First-principles data

HSE06 run on HfRh2Pd (space group P4/mmm) finished: density of states within about 0.2 eV of the Fermi level = 0.625 states/eV per atom, mean Fermi velocity = 5.089 10⁵ m/s, shear modulus (Hill average) = 115.1 GPa, Young's modulus (Hill average) = 295.1 GPa, elastic constant C11 = 339.0 GPa, elastic constant C12 = 163.0 GPa
rev-vdW-DF2 run on orthorhombic Sc3SiTe2 (space group Immm) finished: density of states within about 0.2 eV of the Fermi level = 0.414 states/eV per atom
WC run on cubic AlCuY2 (space group Fm-3m) finished: density of states within about 0.2 eV of the Fermi level = 0.898 states/eV per atom, mean Fermi velocity = 2.475 10⁵ m/s
r2SCAN run on tetragonal Pd2VLi (space group P4/mmm) finished: density of states within about 0.2 eV of the Fermi level = 0.792 states/eV per atom, mean Fermi velocity = 3.776 10⁵ m/s, Drude plasma energy (mean over directions) = 5.323 eV, Drude plasma energy (in the basal plane) = 5.373 eV, Drude plasma energy (along c) = 5.221 eV, resistivity times mean free path, ρλ (mean over directions) = 7.774 10⁻¹⁶ Ω m²